Computed values

## Nd3NiGaSe7 [P63]
r²SCAN results
average Bader volume per Nd atom: 19.8 Å3
average Bader volume per Ni atom: 11.9 Å3
average Bader volume per Ga atom: 13.4 Å3
average Bader volume per Se atom: 30.4 Å3

## C4H12BN [P-1]
r2SCAN+rVV10 results
average Bader volume per C atom: 8.6 Å3
average Bader volume per H atom: 6.7 Å3
average Bader volume per B atom: 2.7 Å3
average Bader volume per N atom: 11.4 Å3